{"compound": "GaAs (110) [F-43m]/AlAs (110) [F-43m] junction", "method": "r²SCAN+rVV10", "band offset VBM(GaAs) − VBM(AlAs) [eV]": 0.56, "observed": "the interface of AlAs with GaAs: valence band offset = 550 meV (GaAs's edge is the higher, approximate value)"}
{"compound": "BaCu2O2 (001) [I41/amd]/ZnSe (100) [F-43m] junction", "method": "r²SCAN+rVV10 with HSE06 band edges", "band offset VBM(BaCu2O2) − VBM(ZnSe) [eV]": -0.31, "band offset CBM(BaCu2O2) − CBM(ZnSe) [eV]": -0.07}